Computed values

| Compound | Case | Theory | Remark | Length of the new Sn-O bond in the product [Å] |
|---|---|---|---|---|
| hydroxylated rutile-SnO₂(110) carrying 4.7 terminal OH nm⁻² and 4.7 bridging OH nm⁻² | reaction O-Sn(NMe2)3* + OH → O-Sn(NMe2)2(OH)* + NMe2 (ligand's substitution by a radical; following O-H* + Sn(NMe2)4 → O-Sn(NMe2)3* + HNMe2; the grafted Sn is bonded to one O and one OH of the surface), 1.29 nm² surface cell | r²SCAN+rVV10 | sensitive to the slab's thickness; the starting surface has a lower form | 1.99 |